{"compound": "In4Te2SeS", "space_group": "P3m1", "system": "+6.75% shear strain between [0001] and [1-100]", "method": "PBE+D3(BJ)", "mean distance to the closest neighbouring atom [Å]": 2.725, "minimum first-shell distance around S [Å]": 2.606, "d_max from S to its first coordination shell [Å]": 2.608}
{"compound": "O8RuTiW2", "space_group": "Pm", "system": "under biaxial strain of +1.5% in the (001) plane", "method": "r2SCAN", "DOS near E_F (about ±0.4 eV) [states/eV per atom]": 0.383}
{"compound": "B3BaC5", "space_group": "Amm2", "method": "PBEsol", "crystallographic density D_x [g/cm^3]": 3.071, "mean distance to the closest neighbouring atom [Å]": 1.637, "unit cell dimension a [Å]": 5.223, "unit-cell parameter b [Å]": 5.044, "unit-cell edge length c [Å]": 9.433, "mean distance between the barium site and the 12 closest atoms [Å]": 3.026}
{"compound": "IrCo5", "space_group": "Cmmm", "system": "-2% uniaxial strain along [100]", "method": "PBEsol", "atomic volume [Å3/atom]": 11.0}
{"compound": "Ca3O4V", "space_group": "Pm-3m", "method": "RPBE+U", "harmonic mean of the directional hole effective masses [m₀]": 3.266, "largest atomic spin magnetic moment [μ_B]": 2.689}
{"compound": "TiSi5C6", "space_group": "P3m1", "method": "GLLB-SC", "harmonic mean of the directional hole effective masses [m₀]": 0.904}
{"compound": "MoN4Zn3", "space_group": "P2_1", "method": "WC", "effective mass of electrons [m₀]": 0.91}
{"compound": "MgO2Sn", "space_group": "P2_1/m", "system": "+1% uniaxial deformation along [010]", "method": "LAK", "calculated min. direct gap [eV]": 2.964}
{"compound": "VGe3", "space_group": "Pm-3n", "system": "+2.4% uniaxial strain along [111]", "method": "LDA", "magnetic moment [μB/atom]": 0.33}
{"compound": "In3GaP4", "space_group": "Amm2", "method": "LDA", "effective mass of electrons [m₀]": 0.05}
{"compound": "tetragonal CuI", "method": "PBE0", "calculated electronic band gap [eV]": 3.47, "measured": "CuI (F-43m): band gap = 3.0 eV (approximate)"}
{"compound": "CrGeTe3", "system": "atomically thin sheet, isotropic in-plane strain of +2.4%", "method": "LDA", "electron affinity χ [eV]": 4.90}
{"compound": "ITl", "system": "atomically thin sheet, isotropic in-plane strain of +3%", "method": "PBEsol", "electron affinity χ [eV]": 2.75}
{"compound": "δ-HfN", "system": "under an applied pressure of 4 GPa", "method": "PBE", "DOS near E_F (about ±0.2 eV) [states/eV per atom]": 0.301, "⟨v_F⟩ [10⁵ m/s]": 11.06}
{"compound": "ordered Cd0.5Zn0.5Te", "space_group": "P3m1", "method": "mBJ", "effective mass of electrons [m₀]": 0.16}
{"compound": "Mo3CB2", "space_group": "Amm2", "method": "r2SCAN+SOC", "DOS near E_F (about ±0.4 eV) [states/eV per atom]": 0.443}
{"compound": "KCrSe2", "space_group": "R-3m", "system": "+1.5% biaxial strain in the (0001) plane", "method": "LDA", "calculated electronic band gap [eV]": 0.69}
{"compound": "CuPt7", "space_group": "Fm-3m", "method": "PBEsol", "unit cell dimension a [Å]": 7.768, "crystallographic density D_x [g/cm^3]": 20.25, "mean distance to the closest neighbouring atom [Å]": 2.746, "minimum first-shell distance around Pt [Å]": 2.746, "d_max from Pt to its first coordination shell [Å]": 2.746, "measured": "a = 7.789 Å (kitagohaite, Ca7Ge type, powder XRD), density = 19.958 g/cm³ (kitagohaite, Ca7Ge type, calculated from X-ray cell)"}
{"compound": "KNa2AsO4", "space_group": "I-42m", "method": "SevenNet-l3i5 (machine-learned potential)", "Voigt–Reuss–Hill shear modulus [GPa]": 18.85, "VRH Young's modulus [GPa]": 48.92, "single-crystal elastic constant C11 [GPa]": 90.36, "single-crystal elastic constant C12 [GPa]": 23.22, "single-crystal elastic constant C13 [GPa]": 32.69, "single-crystal elastic constant C33 [GPa]": 37.44}
{"compound": "zircon-type LuO4V", "system": "+1.5% uniaxial deformation along [001]", "method": "r2SCAN", "lowest optical-branch frequency at the BZ center (negative for an imaginary mode) [1/cm]": 100.4}
{"compound": "CrFeO6Sr3", "space_group": "R-3c", "method": "PBE+U", "unit cell dimension a [Å]": 9.780, "unit-cell edge length c [Å]": 10.91}
{"compound": "CNTaZr", "space_group": "P3m1", "system": "+1.2% uniaxial deformation along [1-100]", "method": "PBEsol", "mean transverse normal strain [%]": -0.251}
{"compound": "InN3ScY", "space_group": "P3m1", "system": "under biaxial strain of -2.4% in the (11-20) plane", "method": "MACE-MPA-0 (machine-learned potential)", "atomic volume [Å3/atom]": 12.7}
{"compound": "GaSe2Tl", "system": "atomically thin sheet", "method": "PBE", "remark": "doubtful", "ionization potential [eV]": 5.30}
{"compound": "S2SnTe2V", "space_group": "P-6m2", "method": "LDA", "remark": "doubtful: it includes the strain energy of another functional's geometry", "heat of formation [eV per atom]": -0.34}
{"compound": "Sr2FeTaO6", "space_group": "P4/mmm", "method": "SevenNet-l3i5 (machine-learned potential)", "Voigt–Reuss–Hill shear modulus [GPa]": 87.38, "VRH Young's modulus [GPa]": 219.7, "single-crystal elastic constant C11 [GPa]": 313.0, "single-crystal elastic constant C12 [GPa]": 88.91, "single-crystal elastic constant C13 [GPa]": 83.37, "single-crystal elastic constant C33 [GPa]": 233.4}
{"compound": "C2Hf2NZr", "space_group": "P3m1", "method": "PBEsol", "crystallographic density D_x [g/cm^3]": 11.11, "mean distance to the closest neighbouring atom [Å]": 2.278, "unit cell dimension a [Å]": 3.249, "unit-cell edge length c [Å]": 7.952, "mean distance between the zirconium site and the 6 closest atoms [Å]": 2.305}
{"compound": "AsIZn2", "space_group": "P-6m2", "method": "PBEsol", "unit cell dimension a [Å]": 3.880, "unit-cell edge length c [Å]": 6.656, "crystallographic density D_x [g/cm^3]": 6.365, "mean distance to the closest neighbouring atom [Å]": 2.687}
{"compound": "AlLuO6Sc2", "space_group": "P-6m2", "method": "PBEsol", "single-crystal elastic constant C13 [GPa]": 110.7, "single-crystal elastic constant C33 [GPa]": 257.5, "single-crystal elastic constant C44 [GPa]": 81.92, "Poisson's ratio ν_H in the Hill approximation": 0.332, "longitudinal wave speed c_L in a polycrystal [km s⁻¹]": 6.957, "S-wave velocity of the polycrystalline material [km s⁻¹]": 3.490}
{"compound": "HfO6Sn2Ti", "space_group": "Fm-3m", "system": "keeping the Pb2HfTiO6 lattice", "method": "r2SCAN+rVV10", "calculated min. direct gap [eV]": 2.126}
{"compound": "BiGaGe2Te5", "space_group": "P3m1", "system": "+2% uniaxial deformation along [1-100]", "method": "LDA", "remark": "doubtful: the cells may differ in a second way, such as a distortion that only some of them made, so their differences needn't come from the stated change", "DOS near E_F (about ±0.2 eV) [states/eV per atom]": 0.340}
{"compound": "NiAu2InSn", "space_group": "P3m1", "method": "PBEsol", "calculated electronic band gap [eV]": 0.00}